Relaxed structures from a DFT study of these cases:
- an N vacancy with added H near the interface of SiO2 on the polar faces of GaN
- an N vacancy near the interface of SiO2 on the polar faces of GaN

They can include metastable forms and reference structures, such as a clean host or a free molecule. Learned potentials proposed many of the starting structures, and made any amorphous part.

A periodic cell (Ga79H7N74O73Si33), relaxed in HSE06:
266
Lattice="11.4786 0 0 -0.4415 11.4701 0 0.483 -0.349 25.1699" pbc="T T T"
N 8.437 7.238 0.507
N 2.278 8.882 0.455
N 4.568 11.143 0.619
N 9.352 4.218 0.714
N 3.195 5.766 0.731
N 0.092 6.514 0.731
N 5.386 8.038 0.706
N 6.219 4.913 0.759
N 10.685 9.597 0.838
N 7.695 10.376 0.847
N 1.862 0.491 0.862
N 10.283 1.222 0.919
N 7.167 1.957 0.91
N 0.981 3.503 0.864
N 4.078 2.756 0.979
Ga 4.047 9.378 1.231
Ga 7.984 5.469 1.27
Ga 1.853 7.095 1.278
Ga 10.227 7.769 1.262
Ga 7.174 8.573 1.331
Ga 1.002 10.121 1.332
Ga 6.734 0.142 1.389
Ga 3.692 0.916 1.361
Ga 8.946 2.467 1.446
Ga 11.093 4.774 1.374
Ga 4.967 6.232 1.387
Ga 0.535 1.738 1.506
Ga 5.848 3.218 1.536
Ga 2.732 4.03 1.453
Ga 9.426 10.921 1.498
N 4.054 9.35 3.232
N 6.716 0.154 3.349
N 3.645 0.927 3.34
N 11.11 4.761 3.329
N 8.023 5.533 3.264
N 4.946 6.289 3.329
N 1.861 7.08 3.259
N 10.215 7.81 3.251
N 7.155 8.567 3.285
N 0.989 10.104 3.294
N 0.549 1.717 3.426
N 8.915 2.476 3.397
N 5.831 3.227 3.448
N 2.729 4.016 3.385
N 9.382 10.88 3.422
Ga 0.084 6.558 3.913
Ga 8.473 7.296 3.945
Ga 5.376 8.083 3.928
Ga 2.311 8.844 3.944
Ga 1.877 0.415 3.967
Ga 10.254 1.208 4.023
Ga 7.154 1.935 4.011
Ga 4.045 2.717 4.01
Ga 0.96 3.513 4.009
Ga 9.341 4.279 3.97
Ga 6.279 5.033 3.987
Ga 3.173 5.809 3.969
Ga 10.706 9.574 3.952
Ga 7.599 10.349 3.968
Ga 4.507 11.113 3.963
N 1.856 0.423 5.917
N 7.132 1.95 5.946
N 0.951 3.506 5.939
N 9.335 4.285 5.922
N 6.262 5.039 5.937
N 3.174 5.804 5.919
N 0.083 6.558 5.883
N 8.467 7.312 5.913
N 5.381 8.082 5.902
N 2.307 8.848 5.907
N 10.707 9.589 5.905
N 7.59 10.358 5.922
N 4.502 11.121 5.928
N 10.248 1.204 5.966
N 4.034 2.733 5.96
Ga 8.899 2.491 6.533
Ga 10.24 7.821 6.548
Ga 9.371 10.86 6.527
Ga 6.712 0.164 6.564
Ga 3.612 0.93 6.556
Ga 0.555 1.714 6.569
Ga 5.816 3.25 6.557
Ga 2.703 4.03 6.572
Ga 11.109 4.779 6.559
Ga 8.014 5.539 6.591
Ga 4.934 6.304 6.577
Ga 1.841 7.066 6.55
Ga 7.142 8.584 6.557
Ga 4.064 9.342 6.576
Ga 0.982 10.12 6.561
N 6.718 0.172 8.521
N 3.607 0.939 8.506
N 0.566 1.714 8.523
N 8.876 2.495 8.456
N 5.803 3.261 8.505
N 2.666 4.044 8.51
N 11.097 4.77 8.5
N 4.929 6.301 8.544
N 1.829 7.066 8.493
N 10.221 7.835 8.511
N 7.143 8.593 8.532
N 0.99 10.136 8.522
N 9.381 10.858 8.468
N 7.992 5.544 8.565
N 4.072 9.342 8.553
Ga 10.226 1.218 8.994
Ga 7.128 1.982 9.127
Ga 4.003 2.767 9.063
Ga 9.347 4.25 9.148
Ga 8.467 7.325 9.116
Ga 2.271 8.824 9.149
Ga 7.631 10.381 9.146
Ga 4.501 11.163 9.121
Ga 1.868 0.437 9.213
Ga 0.915 3.511 9.225
Ga 6.218 5.017 9.228
Ga 3.147 5.804 9.194
Ga 0.065 6.545 9.154
Ga 5.402 8.055 9.194
Ga 10.715 9.61 9.157
N 10.193 1.245 10.868
N 3.949 2.804 10.946
N 7.088 1.981 11.078
N 9.311 4.232 11.059
N 3.142 5.807 11.119
N 0.026 6.57 11.052
O 8.401 7.326 11.091
N 2.306 8.818 11.098
N 10.774 9.625 11.111
N 7.704 10.388 11.095
N 4.493 11.172 11.104
N 0.835 3.485 11.219
N 6.179 4.997 11.246
N 5.425 8.074 11.213
N 1.905 0.457 11.267
Ga 4.058 9.367 11.465
Ga 9.508 10.97 11.617
Ga 6.755 0.19 11.697
Ga 3.715 1.085 11.725
Ga 0.405 1.628 11.665
Ga 8.889 2.444 11.667
Ga 5.68 3.144 11.711
Ga 7.983 5.42 11.744
Ga 2.646 4.024 11.793
Ga 1.792 7.028 11.828
Ga 10.334 7.87 11.839
Ga 11.02 4.864 11.942
Ga 4.848 6.284 11.943
Ga 7.16 8.689 11.871
Ga 1.053 10.104 11.902
O 10.957 0.301 13.121
O 4.867 2.041 13.18
H 2.698 3.939 13.321
H 1.593 6.924 13.349
H 10.017 7.935 13.332
O 6.631 -0.166 13.432
O 8.946 1.937 13.414
O 8.392 5.47 13.47
O 1.492 9.778 13.634
O 7.311 8.914 13.653
O 4.811 6.297 13.764
Si 9.886 5.338 14.092
Si 9.842 0.868 14.218
Si 7.054 10.344 14.382
O 8.506 11.059 14.685
Si 4.984 2.411 14.784
O 6.151 3.563 14.812
O 3.229 8.061 14.817
Si 2.415 9.459 14.901
O 3.557 10.619 14.944
O 10.029 4.015 15.009
Si 3.959 6.642 15.09
O 9.953 6.554 15.215
O 3.55 2.944 15.296
O 2.81 5.494 15.32
O 10.658 1.536 15.442
O 5.411 1.18 15.725
O 0.987 3.468 15.652
O 6.11 10.237 15.706
Si 10.922 3.062 15.937
Si 2.496 4.014 15.899
O 7.556 5.71 15.945
Si 4.734 11.062 15.969
Si 6.888 4.226 16.107
Si 8.779 6.749 16.315
O 1.596 9.449 16.277
O 4.852 6.75 16.478
O 8.43 8.339 16.507
O 7.93 3.15 16.699
O 10.595 9.834 16.857
O 5.702 4.406 17.2
Si 9.111 9.506 17.421
O 10.4 3.178 17.481
O 2.636 4.079 17.482
Si 0.581 9.532 17.499
O 4.222 10.774 17.474
O 8.144 10.794 17.622
Si 5.361 5.885 17.777
O 9.258 6.31 17.801
Si 8.859 3.065 18.029
O 0.596 8.133 18.334
O 1.031 10.752 18.483
O 6.71 6.355 18.593
O 8.607 1.67 18.782
O 4.156 5.755 18.844
Si 8.051 0.164 18.923
Si 2.823 4.827 18.88
Si 4.907 -0.245 19.01
Si 8.233 5.865 18.98
O 9.421 9.051 18.951
O 6.466 0.14 19.092
O 8.408 4.249 19.052
O 1.55 5.767 19.2
O 4.069 1.111 19.303
Si 1.052 7.245 19.614
O 2.979 3.61 19.908
Si 1.244 -0.186 20.002
O 4.049 9.995 20.006
O 1.684 1.357 20.228
Si 3.164 2.058 20.266
O 2.313 7.991 20.29
Si 9.487 9.992 20.277
O 8.19 10.94 20.271
O 8.681 6.523 20.382
O 10.734 11.015 20.358
O 11.29 7.041 20.66
Si 2.892 9.345 20.954
O 1.698 10.429 21.031
Si 9.808 7.281 21.262
O 9.546 8.872 21.422
O 3.937 2.177 21.676
O 5.338 0.051 22.357
O 3.245 8.947 22.496
Si 4.813 1.485 22.819
O 9.626 6.728 22.801
O 5.733 8.977 23.435
O 4.907 4.507 23.516
O 1.116 7.668 23.53
O 6.014 2.263 23.586
O 9.768 2.258 23.63
O 11.044 4.616 23.566
O 2.316 5.066 23.576
O 8.341 4.428 23.653
O 6.961 6.591 23.668
O 7.773 -0.228 23.824
O 1.103 1.207 23.754
O 4.261 6.936 23.824
Si 2.278 8.723 23.798
O 8.337 8.659 23.806
Ga 5.589 10.715 23.797
O 9.895 10.679 23.842
Ga 0.753 5.918 23.94
Si 8.518 7.073 23.927
O 1.632 10.221 23.884
O 3.682 1.048 23.966
Ga 6.582 4.023 23.975
Ga 10.836 0.919 24.114
Si 9.772 3.794 24.061
Si 3.762 5.409 24.105
Si 5.722 7.576 24.107
Si 8.432 10.186 24.247
Si 2.294 0.298 24.273
H 1.476 3.102 25.012
H 11.115 9.371 24.993
H 7.62 1.576 25.056
H 4.638 2.427 25.135

A periodic cell (Ga79H7N74O73Si33), relaxed in HSE06:
266
Lattice="11.4786 0 0 -0.4415 11.4701 0 0.483 -0.349 25.1699" pbc="T T T"
N 2.298 8.892 0.449
N 8.457 7.248 0.507
N 4.592 11.157 0.613
N 9.378 4.227 0.71
N 3.219 5.776 0.726
N 0.115 6.522 0.731
N 5.409 8.054 0.7
N 6.243 4.923 0.751
N 10.709 9.609 0.834
N 7.72 10.39 0.843
N 1.886 0.502 0.86
N 10.309 1.231 0.914
N 7.194 1.968 0.903
N 1.006 3.514 0.862
N 4.106 2.767 0.974
Ga 4.07 9.392 1.227
Ga 8.009 5.478 1.27
Ga 1.876 7.105 1.276
Ga 10.251 7.781 1.261
Ga 7.198 8.587 1.331
Ga 1.025 10.133 1.334
Ga 6.759 0.155 1.389
Ga 3.717 0.927 1.36
Ga 8.973 2.476 1.444
Ga 11.117 4.783 1.377
Ga 4.993 6.244 1.381
Ga 0.559 1.749 1.507
Ga 5.877 3.229 1.531
Ga 2.759 4.04 1.45
Ga 9.451 10.932 1.499
N 10.246 7.825 3.247
N 4.086 9.364 3.223
N 6.75 0.168 3.346
N 3.675 0.939 3.337
N 11.141 4.773 3.331
N 8.055 5.544 3.26
N 4.98 6.303 3.319
N 1.892 7.095 3.252
N 7.187 8.582 3.281
N 1.018 10.118 3.292
N 0.579 1.73 3.424
N 8.95 2.486 3.392
N 5.867 3.239 3.442
N 2.761 4.03 3.381
N 9.415 10.895 3.419
Ga 0.114 6.575 3.91
Ga 8.505 7.308 3.944
Ga 5.41 8.097 3.923
Ga 2.344 8.859 3.938
Ga 1.906 0.429 3.969
Ga 10.286 1.22 4.029
Ga 7.191 1.949 4.013
Ga 4.082 2.731 4.002
Ga 0.993 3.524 4.009
Ga 9.37 4.288 3.972
Ga 6.312 5.047 3.984
Ga 3.208 5.826 3.959
Ga 10.735 9.587 3.956
Ga 7.633 10.362 3.971
Ga 4.541 11.126 3.958
N 1.89 0.441 5.918
N 7.18 1.967 5.947
N 4.08 2.749 5.948
N 0.99 3.519 5.942
N 9.368 4.291 5.921
N 6.301 5.054 5.93
N 3.217 5.827 5.905
N 0.119 6.58 5.877
N 8.506 7.324 5.906
N 5.421 8.099 5.892
N 2.347 8.865 5.895
N 10.741 9.605 5.905
N 7.634 10.372 5.92
N 4.543 11.136 5.919
N 10.289 1.217 5.971
Ga 3.653 0.947 6.54
Ga 2.752 4.051 6.547
Ga 11.141 4.8 6.538
Ga 1.882 7.086 6.538
Ga 9.413 10.876 6.547
Ga 6.755 0.178 6.558
Ga 0.589 1.728 6.579
Ga 8.945 2.498 6.553
Ga 5.863 3.266 6.553
Ga 8.053 5.555 6.596
Ga 4.978 6.324 6.572
Ga 10.27 7.839 6.559
Ga 7.184 8.596 6.558
Ga 4.106 9.356 6.569
Ga 1.018 10.13 6.559
N 6.764 0.19 8.508
N 3.654 0.964 8.485
N 8.935 2.494 8.484
N 5.856 3.276 8.5
N 2.731 4.077 8.48
N 11.129 4.8 8.473
N 4.983 6.324 8.536
N 1.878 7.088 8.479
N 10.254 7.849 8.514
N 7.189 8.606 8.519
N 4.121 9.358 8.543
N 1.038 10.145 8.509
N 9.426 10.878 8.484
N 0.608 1.738 8.554
N 8.037 5.55 8.559
Ga 4.054 2.789 9.045
Ga 10.269 1.214 9.056
Ga 7.172 1.991 9.132
Ga 0.105 6.575 9.114
Ga 2.323 8.846 9.142
Ga 7.671 10.388 9.14
Ga 4.548 11.183 9.096
Ga 1.929 0.433 9.18
Ga 0.978 3.58 9.154
Ga 9.389 4.264 9.151
Ga 6.265 5.035 9.229
Ga 3.204 5.837 9.179
Ga 8.504 7.336 9.162
Ga 5.458 8.077 9.2
Ga 10.76 9.613 9.22
N 3.998 2.836 10.926
N 10.285 1.264 10.978
N 0.136 6.556 11.017
N 7.137 1.985 11.088
N 0.91 3.604 11.143
N 9.349 4.244 11.066
N 3.2 5.853 11.102
O 8.247 7.258 11.054
N 2.37 8.857 11.103
N 10.856 9.7 11.099
N 7.731 10.399 11.079
N 4.533 11.209 11.061
N 6.202 5 11.249
N 5.461 8.108 11.223
N 1.979 0.503 11.27
H 10.991 7.31 11.319
Ga 0.56 1.769 11.415
Ga 4.123 9.411 11.449
Ga 9.548 10.917 11.621
Ga 6.796 0.184 11.687
Ga 3.778 1.118 11.708
Ga 8.932 2.459 11.701
Ga 5.728 3.162 11.691
Ga 8.011 5.47 11.717
Ga 2.719 4.079 11.762
Ga 1.857 7.071 11.817
Ga 1.06 10.111 11.822
Ga 11.04 4.912 11.925
Ga 4.898 6.321 11.936
Ga 7.242 8.677 11.855
O 4.875 2.025 13.161
H 2.725 3.956 13.289
H 1.639 6.937 13.332
O 8.887 1.854 13.422
O 6.067 11.178 13.387
O 10.161 11.283 13.374
O 8.394 5.431 13.461
O 1.339 9.726 13.65
O 7.423 8.939 13.658
O 4.771 6.346 13.766
Si 9.88 5.304 14.078
Ga 10.517 9.153 14.115
Si 9.651 0.766 14.316
Si 6.92 10.291 14.413
Si 4.961 2.372 14.765
O 6.126 3.522 14.815
O 3.156 8.057 14.89
Si 2.32 9.438 14.909
O 3.393 10.65 14.945
O 10.022 3.98 14.996
O 8.19 11.156 14.981
Si 3.915 6.63 15.098
O 9.918 6.529 15.211
O 3.527 2.906 15.279
O 2.78 5.459 15.312
O 10.606 1.478 15.423
O 0.966 3.401 15.646
O 5.379 1.121 15.692
O 5.892 10.075 15.661
Si 10.894 3 15.918
Si 2.47 3.972 15.885
O 7.522 5.663 15.94
Si 4.612 11.023 15.956
Si 6.855 4.179 16.11
Si 8.737 6.694 16.317
O 1.445 9.441 16.255
O 4.809 6.711 16.491
O 8.374 8.285 16.517
O 7.901 3.106 16.699
O 10.486 9.817 16.853
O 5.67 4.363 17.203
Si 9.004 9.464 17.45
O 10.371 3.117 17.465
O 2.616 4.039 17.47
Si 0.483 9.533 17.521
O 4.121 10.775 17.473
O 8.001 10.712 17.663
Si 5.325 5.839 17.783
O 9.227 6.262 17.801
Si 8.833 3.011 18.025
O 0.528 8.135 18.343
O 0.923 10.764 18.483
O 6.682 6.301 18.596
O 8.574 1.613 18.775
Si 7.963 0.131 18.949
Si 2.773 4.797 18.867
O 4.122 5.704 18.853
Si 4.822 -0.24 19.006
Si 8.206 5.814 18.986
O 9.375 9.031 18.966
O 6.378 0.154 19.104
O 8.391 4.197 19.051
O 1.503 5.757 19.142
O 3.979 1.113 19.289
Si 1.013 7.223 19.602
O 2.876 3.593 19.917
Si 1.165 -0.204 20.025
O 3.975 9.998 19.998
O 1.629 1.324 20.284
Si 3.1 2.048 20.285
O 2.289 7.953 20.264
Si 9.419 9.973 20.298
O 8.104 10.898 20.292
O 8.661 6.482 20.38
O 10.651 11.015 20.373
O 11.263 7.016 20.655
Si 2.839 9.314 20.943
O 1.608 10.358 21.015
Si 9.782 7.252 21.262
O 9.507 8.841 21.423
O 3.924 2.176 21.663
O 5.343 0.06 22.348
O 3.228 8.928 22.473
Si 4.819 1.496 22.806
O 9.621 6.716 22.802
O 5.734 8.989 23.424
O 4.924 4.52 23.508
O 1.114 7.68 23.538
O 6.027 2.277 23.557
O 9.793 2.266 23.624
O 8.358 4.428 23.648
O 11.062 4.625 23.557
O 2.334 5.081 23.57
O 1.124 1.213 23.747
O 6.972 6.601 23.666
O 7.792 -0.222 23.812
O 4.276 6.949 23.821
Si 2.287 8.727 23.799
O 8.35 8.666 23.809
Ga 5.606 10.73 23.791
O 9.912 10.687 23.828
Ga 0.769 5.925 23.945
Si 8.527 7.08 23.935
O 1.664 10.235 23.875
O 3.7 1.066 23.964
Ga 6.598 4.032 23.97
Ga 10.857 0.925 24.113
Si 9.792 3.801 24.058
Si 3.78 5.421 24.102
Si 5.736 7.592 24.103
Si 8.451 10.196 24.245
Si 2.316 0.309 24.274
H 7.652 1.586 25.049
H 1.499 3.113 25.01
H 11.139 9.381 24.989
H 4.661 2.436 25.13

A periodic cell (Ga79H7N74O73Si33, charge -1, net moment 1 μB), relaxed in HSE06:
266
Lattice="11.4786 0 0 -0.4415 11.4701 0 0.483 -0.349 25.1699" pbc="T T T"
N 2.313 8.872 0.444
N 8.471 7.23 0.51
N 4.611 11.139 0.605
N 9.398 4.205 0.695
N 6.262 4.905 0.738
N 3.239 5.755 0.712
N 0.133 6.5 0.721
N 5.425 8.042 0.687
N 1.028 3.49 0.849
N 10.725 9.589 0.827
N 7.736 10.379 0.842
N 1.904 0.481 0.86
N 10.331 1.209 0.904
N 7.215 1.946 0.89
N 4.128 2.745 0.964
Ga 4.089 9.375 1.228
Ga 8.03 5.455 1.266
Ga 1.896 7.083 1.27
Ga 10.272 7.761 1.259
Ga 7.213 8.574 1.332
Ga 1.041 10.111 1.336
Ga 6.775 0.137 1.394
Ga 3.737 0.907 1.36
Ga 8.994 2.453 1.436
Ga 2.782 4.019 1.439
Ga 11.14 4.759 1.367
Ga 5.014 6.23 1.369
Ga 0.578 1.728 1.506
Ga 5.9 3.208 1.52
Ga 9.469 10.911 1.5
N 8.084 5.519 3.244
N 1.921 7.074 3.239
N 10.274 7.803 3.235
N 4.116 9.343 3.217
N 6.779 0.143 3.345
N 3.704 0.914 3.329
N 11.173 4.749 3.314
N 5.009 6.286 3.3
N 7.214 8.562 3.273
N 1.044 10.094 3.286
N 0.605 1.704 3.417
N 8.977 2.458 3.377
N 5.898 3.212 3.425
N 2.792 4.006 3.366
N 9.439 10.87 3.414
Ga 3.24 5.805 3.946
Ga 0.143 6.553 3.902
Ga 8.532 7.287 3.936
Ga 5.442 8.076 3.93
Ga 2.375 8.839 3.935
Ga 1.936 0.405 3.968
Ga 10.312 1.193 4.03
Ga 7.221 1.924 4.014
Ga 4.115 2.706 3.996
Ga 1.024 3.5 4.002
Ga 9.401 4.259 3.955
Ga 6.337 5.022 3.968
Ga 10.761 9.565 3.959
Ga 7.661 10.335 3.986
Ga 4.572 11.103 3.966
N 1.929 0.413 5.91
N 7.218 1.936 5.942
N 4.122 2.72 5.933
N 1.032 3.49 5.928
N 9.412 4.256 5.889
N 6.327 5.026 5.898
N 3.259 5.805 5.882
N 0.157 6.559 5.858
N 8.541 7.297 5.881
N 5.468 8.078 5.892
N 2.389 8.849 5.884
N 10.773 9.584 5.9
N 7.669 10.335 5.93
N 4.584 11.113 5.919
N 10.321 1.186 5.964
Ga 3.692 0.923 6.542
Ga 2.8 4.03 6.526
Ga 11.177 4.777 6.516
Ga 1.927 7.066 6.517
Ga 6.799 0.147 6.579
Ga 0.622 1.695 6.569
Ga 8.983 2.473 6.553
Ga 5.905 3.244 6.551
Ga 8.087 5.522 6.558
Ga 5.022 6.302 6.569
Ga 10.295 7.815 6.559
Ga 7.236 8.553 6.602
Ga 4.152 9.333 6.579
Ga 1.05 10.104 6.562
Ga 9.442 10.847 6.567
N 2.792 4.058 8.448
N 11.179 4.778 8.444
N 1.944 7.074 8.446
N 6.816 0.155 8.525
N 3.698 0.943 8.482
N 0.645 1.7 8.532
N 8.981 2.463 8.478
N 5.904 3.25 8.489
N 8.067 5.475 8.469
N 5.034 6.306 8.521
N 10.293 7.829 8.494
N 4.175 9.341 8.543
N 1.072 10.122 8.506
N 9.454 10.852 8.5
N 7.264 8.54 8.559
Ga 4.108 2.772 9.036
Ga 0.162 6.575 9.049
Ga 10.303 1.186 9.068
Ga 7.219 1.967 9.14
Ga 1.039 3.544 9.087
Ga 9.418 4.249 9.123
Ga 2.372 8.831 9.132
Ga 4.596 11.166 9.112
Ga 1.974 0.407 9.178
Ga 6.325 5.021 9.223
Ga 3.262 5.821 9.164
Ga 5.521 8.051 9.232
Ga 10.784 9.583 9.23
Ga 7.71 10.325 9.2
Ga 8.574 7.207 9.312
N 4.076 2.846 10.912
N 0.239 6.561 10.94
N 10.316 1.274 10.992
N 1.006 3.559 11.049
N 9.402 4.281 11.041
N 7.186 1.991 11.093
N 3.26 5.847 11.081
N 2.403 8.87 11.083
N 10.875 9.723 11.109
N 7.752 10.369 11.14
N 4.577 11.214 11.077
N 6.294 5.049 11.238
N 5.488 8.109 11.237
N 2.033 0.499 11.262
H 11.059 7.266 11.277
Ga 0.606 1.75 11.384
Ga 4.161 9.409 11.439
Ga 11.145 4.854 11.646
Ga 8.136 5.794 11.606
Ga 6.841 0.179 11.711
Ga 3.833 1.139 11.718
Ga 8.968 2.518 11.704
Ga 5.808 3.212 11.676
Ga 2.782 4.08 11.732
Ga 9.553 10.928 11.65
Ga 1.926 7.071 11.799
Ga 1.092 10.105 11.815
Ga 4.957 6.33 11.943
Ga 7.333 8.572 12.035
O 4.833 2.085 13.184
H 2.718 3.975 13.256
H 1.755 7.016 13.311
O 10.546 -0.179 13.429
O 8.951 1.958 13.435
O 11.143 5.296 13.401
O 8.472 5.486 13.376
O 6.52 -0.09 13.451
O 1.314 9.738 13.646
O 4.723 6.376 13.783
O 7.347 9.095 13.821
Ga 10.429 9.129 14.063
Si 9.8 5.369 14.258
Si 9.648 0.846 14.351
Si 6.875 10.472 14.502
Si 4.848 2.45 14.778
O 6.029 3.582 14.879
O 3.142 8.122 14.941
Si 2.272 9.479 14.921
O 3.322 10.713 14.964
O 8.588 -0.143 15.082
Si 3.872 6.676 15.114
O 3.391 2.98 15.245
O 9.789 4.066 15.223
O 9.78 6.635 15.325
O 2.713 5.534 15.351
O 10.606 1.567 15.452
O 0.834 3.55 15.745
O 5.836 10.25 15.739
O 5.222 1.229 15.763
Si 2.369 4.052 15.904
Si 10.78 3.083 16.01
O 7.422 5.688 15.994
Si 4.507 11.122 15.997
Si 6.759 4.202 16.185
O 1.376 9.493 16.259
Si 8.601 6.748 16.415
O 4.752 6.745 16.527
O 8.226 8.329 16.642
O 7.774 3.119 16.81
O 10.405 9.815 16.871
O 5.578 4.395 17.281
O 2.595 4.06 17.488
Si 0.411 9.549 17.523
Si 8.935 9.503 17.51
O 4.003 10.822 17.502
O 10.267 3.106 17.575
O 7.969 10.773 17.737
Si 5.235 5.88 17.831
O 9.114 6.291 17.882
Si 8.727 3.036 18.12
O 0.475 8.139 18.328
O 0.829 10.769 18.517
O 6.582 6.339 18.668
O 8.461 1.654 18.901
Si 2.706 4.81 18.889
O 4.03 5.753 18.901
Si 4.746 -0.226 19.03
Si 7.893 0.155 19.026
O 9.341 9.076 19.022
O 6.305 0.133 19.143
O 8.289 4.23 19.145
O 1.416 5.751 19.149
Si 8.1 5.843 19.065
O 3.929 1.139 19.323
Si 0.943 7.228 19.588
O 2.809 3.609 19.948
O 3.898 10.003 20.005
Si 1.102 -0.196 20.06
O 1.588 1.325 20.327
Si 3.05 2.066 20.319
O 2.218 7.947 20.264
Si 9.367 10.008 20.357
O 8.035 10.91 20.365
O 10.588 11.063 20.439
O 8.565 6.526 20.451
O 11.191 7.032 20.638
Si 2.773 9.303 20.945
O 1.538 10.343 21.037
Si 9.733 7.276 21.285
O 9.474 8.865 21.471
O 3.896 2.186 21.688
O 5.347 0.058 22.336
O 3.209 8.909 22.459
Si 4.816 1.49 22.803
O 9.631 6.719 22.822
O 5.728 8.978 23.403
O 4.944 4.518 23.485
O 11.074 4.607 23.538
O 1.116 7.662 23.539
O 9.814 2.244 23.609
O 6.027 2.267 23.55
O 8.373 4.403 23.631
O 2.349 5.067 23.556
O 1.14 1.189 23.74
O 6.979 6.584 23.662
O 7.799 -0.238 23.802
O 4.284 6.939 23.813
Si 2.291 8.705 23.802
O 8.331 8.652 23.827
Ga 5.612 10.719 23.779
O 9.918 10.667 23.82
Ga 0.78 5.904 23.939
Si 8.53 7.068 23.95
O 1.67 10.213 23.88
O 3.712 1.042 23.967
Si 9.807 3.78 24.045
Ga 6.612 4.021 23.963
Ga 10.873 0.902 24.107
Si 3.796 5.408 24.09
Si 5.745 7.583 24.093
Si 8.457 10.184 24.248
Si 2.328 0.286 24.278
H 7.673 1.557 25.037
H 1.521 3.083 24.998
H 11.157 9.363 24.983
H 4.688 2.409 25.12
